Calculated properties

When LaCoCd₅ [P4/mmm] is calculated with DFT-PBEsol, the elastic constant C13 is 56.00 GPa, the elastic constant C33 is 87.01 GPa, the elastic constant C44 is 18.86 GPa, the largest spin moment on one atom is 1.134 μB, the Poisson's ratio (Hill average) is 0.372 and the longitudinal speed of sound in a polycrystal is 3.289 km/s.
We ran HISS on WPt₂Ni [I4/mmm] and found that its elastic constant C13 is 253.4 GPa, its elastic constant C33 is 487.9 GPa, its elastic constant C44 is 175.8 GPa, its Poisson's ratio (Hill average) is 0.315, its longitudinal speed of sound in a polycrystal is 5.168 km/s and its transverse speed of sound in a polycrystal is 2.686 km/s.
We ran DFT-PBEsol on NiAgAl₂ [R3m] and found that its elastic constant C13 is 77.14 GPa, its elastic constant C33 is 223.8 GPa, its elastic constant C44 is 47.00 GPa, its Poisson's ratio (Hill average) is 0.334, its longitudinal speed of sound in a polycrystal is 5.277 km/s and its transverse speed of sound in a polycrystal is 2.634 km/s.
When LiRhSe₂ [R3m] is calculated with DFT-PBEsol, the elastic constant C13 is 33.23 GPa, the elastic constant C33 is 92.40 GPa, the elastic constant C44 is 1.64 GPa and the Poisson's ratio (Hill average) is 0.397.